Formula & Symmetry & Case & Theory & Strain energy per atom [meV atom⁻¹] & Average in-plane normal stress (+ tensile, − compressive) [GPa] \\
\hline
TaNbV & Imma, No. 74 & -0.75% biaxial strain in the (001) plane & PBE & 1.673 & -2.004 \\